DFT results

Crystal, Space group, Case, Functional, Remark, Result
Ti₂AlB₆, #166, -, PET-OMAD-S (machine-learned potential), -, v_t (polycrystal) 7.048 km s⁻¹; elastic-constant Debye temperature T_D 1134 K
Cu₃Ni, #187, -, DFT-PBEsol, -, ρ_calc 9.357 g/cm³; average nearest-neighbour interatomic distance 2.489 angstrom; a 2.489 angstrom; c-axis lattice parameter 8.245 angstrom; mean distance d_avg of the 12 nearest atoms from the Cu site 2.505 angstrom
Cs₂NaYBr₆, #225, cell parameters taken from Cs₂NaYCl₆, DFT-PBEsol, doubtful, hole effective mass (harmonic mean over directions) 1.025 mₑ
TaMoC2, P-3m1, -, DFT-PBEsol, -, orientation-averaged ρλ product 8.985 10⁻¹⁶ Ω m²; (ρλ)_ab 8.841 10⁻¹⁶ Ω m²; ρλ along the c-axis 9.286 10⁻¹⁶ Ω m²; ν (Hill average) 0.246; longitudinal wave velocity of the polycrystalline aggregate 7.278 km s⁻¹; v_t (polycrystal) 4.225 km s⁻¹